Computed values

Within DFT-PBEsol, chalcopyrite ZnSnP₂ is found to have a static k value of 14.7. Experimentally, ZnSnP2 (I-42d) has a static permittivity of 10 (chalcopyrite, 300 K). Within RPBE, CrB-type YSi (Cmcm) is found to have an a of 4.311 angstrom, a cell length b of 10.638 angstrom and a lattice constant c of 3.867 angstrom. In experiments on it, a = 4.25 Å (on the paper's own axes).